We ran HSE06 ΔSCF on r²SCAN+rVV10 geometries on a surface C atom (bonded to 3 H, and to Cl of the adsorbate; 1.3 Å below the adsorbate-free surface's top heavy atom) beside reacted Cl2 (split into CH3Cl (with CH3 from the slab, with no bond to the surface) and Cl (on Si)) on α-cristobalite SiO₂(101) slab terminated by 2.4 Me3SiO and 2.4 OH groups per nm² of surface (coverage 0.61 × 10¹⁴ cm⁻²) (remark: its lab check passed, but had no case like this; one of several forms of this termination; other products may be lower) and found that its core-level C 1s binding energy (from the vacuum level of the adsorbate-free surface, calibrated to one measured line) is 291.00 eV.

We ran RPBE ΔSCF on r²SCAN+rVV10 geometries on a C atom (bonded to H, O and 2 C) of gaseous isopropanol (iPrOH) (free gas-phase molecule) and found that its core-level C 1s binding energy (from the vacuum level, calibrated to one measured line) is 292.17 eV and its core-level C 1s binding-energy shift (relative to C bonded to 4 H in gaseous CH4) is 1.33 eV.

When a C atom (bonded to 3 H and C; one of 3 alike) of intact adsorbed GaEt3 on Ru(0001) (clean surface) (coverage 0.99 × 10¹⁴ cm⁻²) is calculated with RPBE ΔSCF on r²SCAN+rVV10 geometries (remark: its lab check passed, but had no case like this; at best metastable, as a reacted form is lower), the core-level C 1s binding energy (from the Fermi level, calibrated to one measured line) is 284.45 eV.

We ran HSE06 ΔSCF on r²SCAN+rVV10 geometries on a C atom (bonded to H and 2 C, and to Si of the surface; one of 2 alike) of intact adsorbed benzotriazole on p(2×2) asymmetric-dimer reconstruction of clean Si(100) (coverage 0.85 × 10¹⁴ cm⁻²) (remark: its lab check passed, but had no case like this) and found that its core-level C 1s binding energy (from the vacuum level of the adsorbate-free surface, calibrated to one measured line) is 289.94 eV.